Calculations on the aqueous cleavage of the Si-Si bond of SiH(NH2)2-SiH3 (a cluster model of silicon-rich nitride) by OH⁻ (3 further explicit waters, etchant at 1 mol/L, associative path) with ωB97M-V/SMD//B3LYP-D4 (remark: this method missed its lab check) yield an electronic energy of the reactant complex relative to the separated reactants of -32.5 kJ/mol, an electronic energy of the first transition state relative to the separated reactants (Si-O forms) of -23.3 kJ/mol, an electronic energy of the first intermediate relative to the separated reactants (adduct) of -62.0 kJ/mol, an electronic energy of the second transition state relative to the separated reactants (Si-Si breaks) of -52.2 kJ/mol, an electronic energy of the second intermediate relative to the separated reactants (with the bond broken and a new group on the center) of -83.8 kJ/mol and an electronic energy of the third transition state relative to the separated reactants (H transfer) of -57.8 kJ/mol.

Calculations on a Si atom (bonded to H and 3 N) of intact adsorbed SiH(NMe2)3 on Ru(0001)-p(2×2)-O (θ = 1/4, hcp sites) (adsorbed at an areal density of 0.99/nm²) with r2SCAN on r2SCAN+rVV10 geometries (remark: at best metastable, as a reacted form is lower) yield a Bader charge of Si (ground state) of 2.91 e, a Bader charge of Si (with the core hole, counting its charge) of 2.44 e and an adsorbate's gain of Bader electrons with the core hole (which overstates the charge transfer) of 0.64.

Calculations on Ta vacancy diffusion in tantalum diboride (P6/mmm, no. 191) (matrix self-diffusion) with RPBE on r2SCAN geometries (remark: not checked against measurements; activation energies built on it missed their lab check) yield a migration barrier (within the (001) plane) of 5.92 eV and a upper bound on the migration barrier (in all three dimensions) of 7.87 eV.

Calculations on a C atom (in C4H13HfN2O; bonded to 3 H and N; one of 4 alike) of the adsorbed product of the step O-Hf(NMe2)3* + H2O → O-Hf(NMe2)2(OH)* + HNMe2 (earlier: Hf(NMe2)4 binds at O-H and loses NMe2 as HNMe2) on surface-hydroxylated m-HfO2(-111) (2.3 OH_t and 2.3 OH_br per nm²) (adsorbed at an areal density of 0.76/nm²) with r2SCAN+rVV10 (remark: the product may have lower forms) yield a shortest bond length C-H of 1.09 Å, a longest bond length C-H of 1.10 Å, a bond length C-N of 1.48 Å and a height above the adsorbate-free surface's top heavy atom of 1.1 Å.

With r2SCAN with HSE06 band edges, we obtain for N substituting for O in ferroelectric lithium metaniobate (best-case growth conditions for incorporation, μ_N = -1.03 eV and μ_O = -3.54 eV with the elemental standard states as zero) (remark: not checked against measurements) a formation energy with Fermi level at valence band top (charge +4) of -6.19 eV, a formation energy with Fermi level at valence band top (charge +3) of -3.87 eV, a formation energy with Fermi level at valence band top (charge +2) of -1.75 eV, a formation energy with Fermi level at valence band top (charge +1) of 0.87 eV, a formation energy with Fermi level at valence band top (charge 0) of 2.88 eV and a formation energy with Fermi level at valence band top (charge -1) of 4.90 eV.

With CCSD(T) with measured sublimation enthalpies and rev-vdW-DF2's formation energy of the solid, we obtain for the reaction NbI5(g) + 9/2 SiH3CH3(g) → NbSi2(s) + 5/2 SiI2(g) + 27/4 H2(g) + 9/2 CH3(g) a reaction enthalpy at 298 K of 10.02 eV.

Calculations on an O atom (bonded to 2 In and 1 Ga; 3.53 Å from the defect) at an O vacancy holding two H (charge +2; as one H on metal and a hydroxyl; the missing O was bonded to 2 Ga and 1 Zn; nearest metals Ga at 1.8 Å, Ga at 1.9 Å, Zn at 2.1 Å, Ga at 2.5 Å and Ga at 3.7 Å) in amorphous In-Ga-Zn-O (In:Ga:Zn = 2:1:1) with r2SCAN (remark: not checked against measurements; a learned potential made the glass; without the cell's charged background, about 0.2 eV higher per unit of positive charge; with the core hole its sign may differ) yield an initial-state O 1s binding-energy shift (relative to its element's mean in the defect-free film) of -0.20 eV and an initial-state O 1s binding-energy shift (relative to the same atom without the defect) of -0.21 eV.

With r2SCAN, we obtain for V_O near the a-HfO2/a-InGaZnO4 interface (6.3 Å from interface 1 in a-InGaZnO4, coordinated by 2 Ga and 1 In, EF at the a-InGaZnO4 VBM, chemical potential referenced to O2 molecules) (remark: one site in one model; not converged with the cell's size; not checked against measurements) a formation energy (charge +1) of 3.10 eV.

Calculations on a vacancy on O's site in beta-Ga2O3 (C2/m) (fourfold O site, neutral, 1e20 defects/cm³) with r2SCAN + T-matrix and Boltzmann transport (remark: this method missed its lab check; the longest shear waves are probably too slow; a lower structure may have been missed; this charge state may not be the stable one) yield a mean phonon-defect scattering rate (1 THz) of 0.67 ns⁻¹.

Calculations on the elementary step CH3N(CH)CH* + * → CH3NCH* + CH* on Ni(111) with harmonic transition-state theory on RPBE//rev-vdW-DF2 yield a log10 of the forward rate constant in s⁻¹ (200 °C) of 5.7, a log10 of the forward rate constant in s⁻¹ (300 °C) of 6.9, a log10 of the forward rate constant in s⁻¹ (400 °C) of 7.8 and a log10 of the backward rate constant in s⁻¹ (300 °C, per site at unit coverages) of 2.6.

With HSE06 on r2SCAN geometries, we obtain for an O atom (bonded to 1 In, 1 Ga and 2 Zn; 3.96 Å from the defect) at an O vacancy (charge 0; the missing O was bonded to 2 In, 1 Ga and 1 Zn; nearest metals Zn at 1.8 Å, Ga at 1.9 Å, In at 2.6 Å, In at 2.6 Å and Ga at 3.3 Å) in low-density a-InGaZnO4 model with ρ = 4.75 g·cm⁻³ (remark: such values missed their lab check; a learned potential made the glass) a quadrupole coupling C_Q of ¹⁷O of -2.75 MHz.

Calculations on the band of the O-H stretch of OH bonded to two In (3 modes per cell) on hydroxylated bixbyite-phase In2O3(111) with 3.4 × 10¹⁴ bridging OH per cm² (cell area 1.8 nm²) with rev-vdW-DF2 (remark: not checked against measurements) yield an infrared intensity (per cell, field normal to the surface) of 39 km/mol.

Calculations on the aqueous cleavage of the Si-O bond of Si(OH)2-O in the ring Si(OH)2O(Si(OH)2O)3 (a cluster model of SiO2) by water (helped by H3PO4) (3 further explicit waters, etchant at 1 mol/L, an alternative to the lowest path found, associative path) with ωB97M-V/SMD//B3LYP-D4 (remark: this method missed its lab check) yield a Gibbs energy barrier at 25 °C (largest rise from the reactants or any minimum reached first) of 90.9 kJ/mol.

Calculations on a Mg interstitial defect in β-trisilicon tetranitride (+2 charge state, 1 × 10²⁰ defects per cm³, excluding scattering by free carriers, isotropic average) with PBEsol (partly with r2SCAN force constants) + T-matrix and Boltzmann transport (remark: the same calculation in r2SCAN missed its lab check on dopants that give free carriers; the defect's scattering is probably a little low; this method makes the pure crystal's conductivity far too high; rough, as an atom is too loosely held to be harmonic) yield a lattice thermal conductivity at 300 K (with only the defect's force-constant change, as if it had no mass) of 127 W/(m K).

With optB88-vdW//rev-vdW-DF2, we obtain for the elementary step CH3NH* + * → CH2NH* + H* on Al3Ti(110) with Al termination (remark: the same calculation in rev-vdW-DF2 missed its lab check) an activation barrier from the adsorbed reactant of 1.50 eV.

Calculations on GeRhSc (Pnma, no. 62) (at the r2SCAN equilibrium geometry, lattice constants ordered b < a < c) with HSE06 + Boltzmann transport with a constant relaxation time (remark: the same calculation in r2SCAN missed its lab check on Hall coefficients for a constant mean free path; the mean Hall coefficient's sign depends on the scattering that is assumed) yield an ordinary weak-field Hall coefficient at 295 K (negative if electron-like) (field along a) of 7.07 ×10⁻¹⁰ m³/C, an ordinary weak-field Hall coefficient at 295 K (negative if electron-like) (field along b) of 4.65 ×10⁻¹⁰ m³/C, an ordinary weak-field Hall coefficient at 295 K (negative if electron-like) (field along c) of -1.56 ×10⁻¹⁰ m³/C and an ordinary weak-field Hall coefficient at 295 K (negative if electron-like) (averaged over directions) of 3.39 ×10⁻¹⁰ m³/C.